Simulation summary

compound & space group & system & functional & remark & specific surface energy [J/m²] \\
\hline
intermetallic PdNi & P3m1 & (11$\bar{2}$0) surface plane, 4.0 Å thick film & HSE06 & doubtful: it includes the strain energy of another functional's geometry & 1.50 \\
titanium germanide (TiGe) & Cmcm & (001) surface plane, 12.8 Å thick film & GAM & doubtful: it includes the strain energy of another functional's geometry & 1.50 \\